crystal & space group & case & functional & result \\
\hline
LuTlS2 & R-3m & In substituting for Tl, 1 in 7 & DFT (r2SCAN) & cell parameter a 3.925 Å; lattice constant c 22.54 Å; average nearest-neighbor distance at the 6-coordinate dopant site 3.212 Å; change in cell volume per atom -0.222 % \\
SnLa$_2$CaO$_6$ & R$\bar{3}$ & Nb at the Sn position (Nb$_{Sn}$), 1 out of 4 & DFT (r2SCAN) & cell parameter a 5.973 Å; lattice constant c 14.05 Å; average nearest-neighbor distance at the 6-coordinate dopant site 2.052 Å; change in cell volume per atom -0.469 % \\
SnAgBa & P2$_1$3 & - & DFT-PBEsol & cell parameter a 7.258 Å; calculated density 6.322 g/cc; avg. NN distance r$_{NN}$ 2.950 Å; minimum atomic pair distance r$_{min}$ 2.654 Å \\
Sn$_6$InNi$_4$ & I$\bar{4}$2m & - & DFT (r2SCAN) & cell parameter a 6.767 Å; lattice constant c 9.370 Å; calculated density 8.219 g/cc; avg. NN distance r$_{NN}$ 2.588 Å; minimum atomic pair distance r$_{min}$ 2.521 Å \\